compound  space group  functional  remark  enthalpy of mixing ΔH_mix from the Pm-3m end members YF3 and AlF3 [meV per atom]
YAlF6  P4/mmm, tetragonal  DFT (PBEsol)  doubtful: the cell and its end members may not have kept one structure  66.56